DFT results

LAK on r2SCAN geometries run on bulk ZnO (P63mc) in which thallium occupies 6.25% of the zinc positions (impurity density 2.6×10²¹ cm⁻³), neutral dopants on a regular lattice, r2SCAN cell of the dopant-free crystal, SOC off (remark: the same calculation in HSE06 missed its lab check) finished: computed change in Eg on adding as many electrons to the undoped host in jellium = -0.026 eV, optical gap widening in a charged cell of the undoped host with as many extra electrons and a uniform positive background = 1.948 eV, optical mass of the pristine host at the same free-electron density with compensating jellium = 0.579 mₑ, unscreened ωp of the jellium-compensated pristine host at equal electron concentration = 2.51 eV
r²SCAN run on amorphous gallium-zinc oxide (5:1 Ga:Zn), Ga atom (bonded to 4 O; to 5 O without the defect; 1.69 Å from the defect) at an O vacancy with one H 4.0 Å away (charge +1; as H on metal; the missing O was bonded to 3 Ga; the metals nearest to the vacant site are Ga at 1.7 Å, Ga at 2.1 Å, Ga at 2.4 Å, Ga at 3.0 Å and Ga at 3.4 Å) (remark: not checked against measurements; a learned potential made the glass; includes a lasting rearrangement of the glass; without the cell's charged background, about 0.2 eV higher per unit of positive charge; with the core hole its sign may differ) finished: initial-state gallium 1s core-electron binding energy minus its mean value in the film without defects = 0.84 eV, Ga 1s binding energy shift in the initial-state approximation, relative to the same atom without the defect = 0.97 eV
DD-PBE0 on HSE06 geometries run on rutile titanium dioxide (P42/mnm, no. 136), cobalt dopant on a titanium site, charge 0, spin 1/2, about C1 symmetry, nucleus: Ti with 6 O at 1.88 to 2.01 Å, 3.5 Å from the atom with the most spin (remark: hardly checked against measurements for such a metal; a lower, rearranged state exists) finished: ⁴⁷Ti isotropic hyperfine coupling constant = 0.81 MHz, dipolar hyperfine constant T for ⁴⁷Ti (A∥ = a_iso + 2T) = 0.02 MHz
HSE06-D3(BJ)//r2SCAN+rVV10 run on α-cristobalite SiO2(101) with 4.9 Q3 silanols (single Si-OH) per nm², reaction O-SnMe(NMe2)2* + O3 → O-Sn(NMe2)2(OOOMe)* (oxidant's insertion; following O-H* + SnMe(NMe2)3 → O-SnMe(NMe2)2* + HNMe2; the grafted Sn is bonded to one O of the surface), 1.63 nm² surface cell (remark: not checked against measurements) finished: reaction energy relative to the separated reactants = -2.33 eV
r²SCAN run on β-Si3N4 (P63/m), Ti on Si's site next to interstitial H, net spin 1 μB at charge 0 and 0 μB at charge -1, in a metastable form at charge 0 (remark: a lower electronic state was found; one vibration describes it poorly; such barriers missed their lab check, and real ones can be far lower) finished: classical barrier for electron capture at charge state 0 (configuration-coordinate diagram) = 0.00 eV
rev-vdW-DF2 run on bare (111)-oriented Al, band of the C-O stretch of CO bonded to Al (mixed with the C-O stretch of CO bonded to Mo; one mode per cell) at the reacting site after the step Mo(CO)6 → Mo(CO)5* + CO*, cell area 1.1 nm² (remark: such values missed their lab check in r2SCAN+rVV10; the product may have lower forms) finished: band position (harmonic approximation) = 1983 cm^-1
transition-state theory on r2SCAN+rVV10 run on θ-TaN(0001) terminated by a full layer of NH at the sites of the next N layer, reaction N-H* + MoO2Cl2 → N-MoO2Cl* + HCl (first ligand exchange), 0.89 nm² surface cell (remark: this method missed its lab check on barriers; a higher saddle may lie on the way; a lower path may exist; its electronic state is in doubt) finished: common logarithm of the barrier-crossing frequency per free site, in s⁻¹, from the gas at 1 Torr and 200 °C = 0.6, common logarithm of the barrier-crossing frequency per free site, in s⁻¹, from the gas at 1 Torr and 300 °C = 0.6, common logarithm of the barrier-crossing frequency per free site, in s⁻¹, from the gas at 1 Torr and 400 °C = 0.6
rev-vdW-DF2 run on Al(N(CH3)2)2Cp adsorbed on Al/Cu-terminated η2-CuAl(001) (axes b < c < a) (remark: this method missed its lab check; an adsorbate's ring lies on the surface, and has nearly left its metal) finished: ΔEf (reference: Al(N(CH3)2)2Cp gas) = -3.23 eV, formation energy relative to Al(s), CH4(g), NH3(g) and H2(g) = 6.00 eV
rev-vdW-DF2 run on AlCl2 on Al-terminated D0₂₃-ZrAl3(110) (remark: this method missed its lab check) finished: formation energy relative to Al(s), HCl(g) and H2(g) = -3.40 eV
r²SCAN run on zincite (zinc oxide), copper dopant on a zinc site neighboring a lithium interstitial defect, charge 0, atom: Li with 4 O at 1.86 to 2.17 Å, 1 Cu at 2.20 Å and 3 Zn at 2.44 to 2.61 Å, part of the defect finished: net Bader charge on Li in the ground state = 0.83 e
optB86b-vdW run on bilayer of GaSe-type In2SeTe (Se-In-In-Te from the bottom) in AbbA AbbA stacking, sites labeled bottom to top, uppercase for anions and lowercase for cations (remark: not checked against measurements) finished: electrostatic potential of the top vacuum region relative to the bottom one = 592.5 mV
r²SCAN run on monoclinic hafnium oxide (P21/c, no. 14), sulfur dopant on an oxygen site neighboring a zirconium dopant on a hafnium site, 0 charge state, on the oxygen site with 3 hafnium neighbors between 2.04 and 2.14 Å (remark: such values missed their lab check) finished: initial-state O 1s core-level shift ΔEB with respect to the perfect crystal for the atom at 3.3 Å from the defect centre = -0.01 eV, ΔEB(O 1s) relative to the perfect crystal (initial state, mean of 2 atoms 3.5 Å from the defect centre) = -0.10 eV, initial-state O 1s core-level shift ΔEB with respect to the perfect crystal for the atom at 3.7 Å from the defect centre = 0.13 eV, initial-state O 1s core-level shift ΔEB with respect to the perfect crystal for the atom at 3.8 Å from the defect centre = 0.14 eV, initial-state O 1s core-level binding-energy shift relative to the perfect crystal (single atom 3.9 Å from the defect center, lower value of the 2 inequivalent sites at that distance) = -0.19 eV, initial-state O 1s core-level binding energy shift relative to the pristine crystal for an atom 3.9 Å from the defect center (higher value of 2 inequivalent site types at that distance) = 0.02 eV
HSE run on interstitial oxygen close to the interface of o-Hf0.5Zr0.5O2(100) with amorphous SiO2, 0.1 Å into the orthorhombic Hf0.5Zr0.5O2 from interface 1, bonded to 2 Hf + 1 Zr at charge +1, bonded to 1 Hf + 1 Si + 1 Zr at charge -2 (remark: one site in one model; a metastable level; the defect moves or rebonds away from this site; this method missed its lab check) finished: Et − EV (0/-1, o-Hf0.5Zr0.5O2) = 2.71 eV, (0/-1) defect level below EC of o-Hf0.5Zr0.5O2 = 2.85 eV, thermodynamic transition level ε(0/-1) relative to the valence band maximum of amorphous SiO2 = 3.31 eV, separation between the amorphous SiO2 conduction-band edge and the 0/-1 trap level, EC − Et = 4.17 eV, Et − EV (-1/-2, o-Hf0.5Zr0.5O2) = 1.53 eV, (-1/-2) defect level below EC of o-Hf0.5Zr0.5O2 = 4.04 eV
harmonic transition-state theory on r2SCAN+rVV10//rev-vdW-DF2 run on the reaction Ni(dmap)2* → Ni(CH3N(CH3)CHCH(CH3)O)(dmap)* + H* on Ni/Si-terminated NiSi(111) precovered with 3.9 CH3 per nm², 1.54 nm² cell, dmap: 1-dimethylamino-2-propoxide (remark: the same calculation in rev-vdW-DF2 missed its lab check on clean surfaces' barriers; a bond is so stretched that an adsorbate may be little more than its pieces; the layer rearranges into a higher form than its reference, and a lower one may exist; may be too fast, as any rise to the separated fragments isn't counted) finished: log10 of the forward rate constant in s⁻¹ at 200 °C = -6.7, log10 of the forward rate constant in s⁻¹ at 300 °C = -3.2, log10 of the forward rate constant in s⁻¹ at 400 °C = -0.6
GGA-PBEsol run on yttrium diffusion along the (10-12)[1-210] symmetric tilt grain boundary in hexagonal close-packed ruthenium (remark: the same calculation in r2SCAN missed its lab check) finished: sum of migration energy along [1-210] and any defect formation energy = 3.71 eV, sum of migration energy along [10-1-1] and any defect formation energy = 5.12 eV, activation energy difference relative to bulk diffusion, along the easiest direction = -0.89 eV, Qgb,min − Q_bulk + E_seg = -2.41 eV
r2SCAN on HSE06 geometries run on cubic diamond (carbon), substitutional molybdenum impurity, charge -1, spin 1/2, about D2d symmetry, nucleus: C with 4 C at 1.54 to 1.56 Å, 2.96 Å from the atom with the most spin, mean of 4 alike finished: local spin population from Voronoi analysis = 0.003 electrons